First-principles data

| crystal | space group | system | method | remark | result | observed |
|---|---|---|---|---|---|---|
| MoSSe3V | P3m1, no. 156 | - | r²SCAN+rVV10 | - | magnetic moment 0.16 Bohr magnetons per atom | - |
| Ca2O9SrZr3 | P4/mmm, no. 123 | - | GGA-PBE | doubtful | mh* (harmonic average over directions) 1.343 m₀ | - |
| YScInN3 | C2/m | - | optB88-vdW | - | mh* (harmonic average over directions) 0.496 m₀ | - |
| N6Sc5Y | Pmmm, no. 47 | -2% biaxial strain in the (001) plane | r²SCAN | - | unit-cell edge length a 3.168 Å; unit cell dimension b 4.499 Å; c 9.816 Å; calculated density 4.720 g/cm3; average nearest-neighbour interatomic distance 2.240 Å; d_min(N–first shell) 2.226 Å | - |
| AgAu2CuSn2 | Cmcm, no. 63 | +1.2% biaxial strain in the (001) plane | PET-OMat-S (machine-learned potential) | - | strain energy per atom 1.898 meV per atom; average in-plane normal stress (+ tensile, − compressive) 1.246 GPa | - |
| Cd3Sb4Sc2 | P-43m, no. 215 | at 1 GPa | HSE | - | calculated direct gap Eg,dir 1.520 eV | - |
| CoFe2Ni8Pt | Amm2, no. 38 | -2.4% uniaxial strain along [001] | GGA-PBEsol | - | maximum first-shell bond length around platinum 2.539 Å; average lateral strain 0.718 % | - |
| S4ScSi4V2Y | I4mm, no. 107 | - | r²SCAN | - | electronic DOS in a window of about ±0.4 eV centered on the Fermi energy 0.412 states/eV per atom | - |
| FeSb2Sc3Y3 | Amm2, no. 38 | +1% uniaxial strain along [010] | vdW-DF-C09 | - | cell volume per atom 23.6 Å3/atom | - |
| Au3Co3Sn2 | Amm2, no. 38 | -2% uniaxial strain along [100] | MACE-MPA-0 (machine-learned potential) | - | cell volume per atom 17.2 Å3/atom | - |
| AgCuInSn | Pm, no. 6 | - | GGA-PBEsol | - | cell volume per atom 19.5 Å3/atom | - |
| GaIn3P3Sb | R3m, no. 160 | -1% biaxial strain in the (0001) plane | r²SCAN | - | cell volume per atom 26.1 Å3/atom | - |
| AgAsSe2 | R-3m, no. 166 | at 2 GPa | r²SCAN | - | volume change -2.586 % | - |
| fcc iridium | - | - | GGA-PBE | - | electronic DOS in a window of about ±0.2 eV centered on the Fermi energy 0.951 states/eV per atom; Fermi velocity averaged over the Fermi surface 7.673 10⁵ m/s; modulus of rigidity (Hill average) 220.9 GPa; E_Hill 547.8 GPa; c11 585.0 GPa; c12 233.5 GPa | shear modulus = 210 GPa (fcc, 298 K, annealed), Young's modulus = 524 GPa (annealed), C11 = 580 GPa (fcc, 298 K), C12 = 242 GPa (fcc, 298 K) |
| BMnNb | P-62m, no. 189 | - | PET-OMat-S (machine-learned potential) | - | modulus of rigidity (Hill average) 173.1 GPa; E_Hill 424.0 GPa; c11 475.2 GPa; c12 141.8 GPa; c13 157.6 GPa; c33 446.8 GPa | - |
| AlGaInN3 | Cm, no. 8 | +1.5% biaxial strain in the (001) plane | PET-OMat-S+D3(BJ) (machine-learned potential) | - | cell volume per atom 12.7 Å3/atom | - |
| zincblende aluminium arsenide | F-43m, no. 216 | -0.75% biaxial strain in the (001) plane | PBE+D3(BJ) | - | calculated electronic band gap 1.38 eV | unstrained AlAs (cubic, F-43m): band gap = 2.16 eV (indirect) |
| HgTe2Zn | P-4m2, no. 115 | -4.5% uniaxial strain along [001], other dimensions held | PET-OMat-S (machine-learned potential) | - | strain energy per atom 10.90 meV per atom; uniaxial stress (tension positive) -2.414 GPa | - |
| As3In5P2 | R3m, no. 160 | - | GGA-PBEsol | - | formation energy from the elements -0.19 eV per atom | - |
| AlAs2Ga | P3m1, no. 156 | +1.2% biaxial strain in the (0001) plane | GGA-PBE | doubtful | εs 14.8 | - |
| Cd4HgTe5 | R3m | +1.6% biaxial strain in the (0001) plane | GGA-PBEsol | - | cell volume per atom 34.9 Å3/atom | - |
| NaLiTa2O6 | Cmmm | - | MACE-MPA-0 (machine-learned potential) | - | lowest ω_opt(Γ) (< 0 if imaginary) -228.1 1/cm | - |
| BiCdClO2 | Cmcm, no. 63 | - | DFT-LDA | - | calculated density 7.646 g/cm3; average nearest-neighbour interatomic distance 2.401 Å; unit-cell edge length a 5.562 Å; unit cell dimension b 11.20 Å; c 5.423 Å; average Cd-site bond length (4 nearest neighbors) 2.212 Å | - |
| TaNbC2 | R-3m | -0.75% uniaxial strain along [1-100] | PET-OMAD-S (machine-learned potential) | - | strain energy per atom 0.626 meV per atom; uniaxial stress (tension positive) -2.399 GPa | - |
| La2NiSiS6 | P4/mmm | - | GGA-PBE | - | electronic DOS in a window of about ±0.2 eV centered on the Fermi energy 0.325 states/eV per atom | - |
| α-NiS | P63/mmc | -2.4% biaxial strain in the (0001) plane | GGA-PBEsol | - | lowest ω_opt(Γ) (< 0 if imaginary) 126.3 1/cm | - |
| GeSi2Sn | P-4m2, no. 115 | -3% uniaxial strain along [001], other dimensions held | MACE-MPA-0 (machine-learned potential) | - | strain energy per atom 7.517 meV per atom; uniaxial stress (tension positive) -3.379 GPa | - |
| CoHf2Mn | I4mm, no. 107 | - | GGA-PBEsol | - | formation energy from the elements -0.34 eV per atom | - |
| Cd3Mg2O8Zn3 | P3m1, no. 156 | - | GGA-PBEsol | doubtful: the gap is so narrow that the bands may be inverted | mh* (harmonic average over directions) 0.561 m₀ | - |
| C2HfTa2V | Amm2, no. 38 | at 6 GPa | GGA-PBEsol | - | electronic DOS in a window of about ±0.2 eV centered on the Fermi energy 0.504 states/eV per atom | - |
| Al4P3As | P-4m2 | +2.25% biaxial strain in the (001) plane | PET-OMat-S+D3(BJ) (machine-learned potential) | - | cell volume per atom 21.3 Å3/atom | - |
| BiSbSe3 | R3m, no. 160 | -1.5% uniaxial strain along [11-20], other dimensions held | DFT-LDA | - | strain energy per atom 1.965 meV per atom; uniaxial stress (tension positive) -1.594 GPa | - |